Computed values

Q: What does DFT (r2SCAN) give for a Fe5PtPdNi3(110) slab [#99] (d_slab = 5.5 Å)?
A: The vacuum work function is 4.69 eV.

Q: What does r²SCAN+SOC give for Ru3PtZn [#15]?
A: The DOS near EF (about ±0.4 eV) is 0.906 states/eV per atom.

Q: What does DFT (r2SCAN) give for Cu2BiSbS2F4 [#38]?
A: The computed band gap Eg is 2.00 eV.

Task: estimate the DFT (LDA) result for a Zn2SnAs3(010) slab [#9] (d_slab = 6.1 Å).
Answer: DOS near EF (about ±0.2 eV) 0.876 states/eV per atom